Simulation summary

HSE06 + spin-orbit coupling run on Zn₂Sr₂Sb₂O (P6₃/mmc, no. 194) finished: undoped electrical conductivity over relaxation time along the c axis at 600 K = 0.00017 ×10¹⁸ per Ω m s
r2SCAN meta-GGA run on Fe-P glass (23 at.% P, balance Fe) (remark: a learned potential made the glass) finished: elastic modulus = 134.869 GPa
r2SCAN+rVV10 run on SiGe (110) (F4̄3m)/CdSe (110) (F4̄3m) finished: interface dipole barrier = 0.52 eV
r2SCAN+rVV10 run on AuSr₆As₂N (P2₁/c, no. 14) finished: electric field gradient Vzz at Au = -48.5 ×10²¹ V/m², Au quadrupolar asymmetry parameter ηQ = 0.17, magnitude of the Au quadrupole coupling constant = 641 MHz, highest Au NQR frequency = 322 MHz
r2SCAN meta-GGA run on IrZrSi₂ (Cmcm, no. 63) finished: magnitude of the Ir quadrupole coupling constant = 331 MHz, highest Ir NQR frequency = 180 MHz
r2SCAN meta-GGA run on ZnLa₅Ge₂ (I4/mcm, no. 140) finished: magnitude of the Ge quadrupole coupling constant = 42.3 MHz, highest Ge NQR frequency = 6.99 MHz
r2SCAN meta-GGA run on AuNb₂ (I4/mmm, no. 139), 197Au Mössbauer parameters finished: Au quadrupole splitting = -2.30 mm/s, electric field gradient Vzz at Au = -21.7 ×10²¹ V/m², Au quadrupolar asymmetry parameter ηQ = 0.00
r2SCAN + spin-orbit coupling run on Pt₉CoTi₂ (P4/mmm, no. 123) finished: Ti orbital moment for magnetization along the a axis = -0.001 μB, Co orbital moment for magnetization along the a axis = 0.065 μB
r2SCAN meta-GGA run on Pt₃Ni (P6̄m2, no. 187) finished: size of the spin moment per nickel atom with spin-orbit interaction included = 1.15 μB, net spin magnetisation including spin-orbit coupling = 1.70 μB per formula unit
r2SCAN meta-GGA run on SrB₅O₇F₃ (Cmc2₁, no. 36), at T = 600 K finished: percentage contribution of four-phonon processes to the scattering of heat-carrying phonons = 13, percentage contribution of tunneling to thermal conductivity = 38
r2SCAN meta-GGA run on CuAuSe3 (Pnma) finished: magnitude of the Au quadrupole coupling constant = 204 MHz, highest Au NQR frequency = 112 MHz
r2SCAN with HSE06 band edges run on Bi12GeO20 (I23), interstitial O (remark: further charges may be stable) finished: charge-state transition level (0/2-) referenced to the VBM = 1.53 eV, charge-state transition level (0/2-) under the CBM = 2.09 eV